DFT results

1. wurtzite GaN, Li_Ga-Sn_Ga associate, ground-state structure at each charge state q: hybrid DFT (HSE06) (remark: not checked against measurements) change in formation energy at a hydrostatic volume change of -1.5% (charge -1, Fermi level at the valence band top) 125 meV, change in formation energy at a hydrostatic volume change of +1.5% (charge -1, Fermi level at the valence band top) -130 meV, change in formation energy at -2% biaxial strain in the (001) plane (charge -1, Fermi level at the valence band top) 228 meV, change in formation energy at +2% biaxial strain in the (001) plane (charge -1, Fermi level at the valence band top) -429 meV, change in formation energy at -1% strain under uniaxial stress along [100] in the most favourable orientation (charge -1, Fermi level at the valence band top) 2 meV, change in formation energy at +1% strain under uniaxial stress along [100] in the most favourable orientation (charge -1, Fermi level at the valence band top) -85 meV
2. α-Al2O3 [R-3c, No. 167], Ca_Al-V_O associate, ground-state structure at each charge state q: hybrid DFT (HSE06) (remark: not checked against measurements) change in formation energy at a hydrostatic volume change of -1.5% (charge -1, Fermi level at the valence band top) 231 meV, change in formation energy at a hydrostatic volume change of +1.5% (charge -1, Fermi level at the valence band top) -235 meV, change in formation energy at -2% biaxial strain in the (001) plane (charge -1, Fermi level at the valence band top) 533 meV, change in formation energy at +2% biaxial strain in the (001) plane (charge -1, Fermi level at the valence band top) -786 meV, change in formation energy at -1% strain under uniaxial stress along [100] in the most favourable orientation (charge -1, Fermi level at the valence band top) 88 meV, change in formation energy at +1% strain under uniaxial stress along [100] in the most favourable orientation (charge -1, Fermi level at the valence band top) -141 meV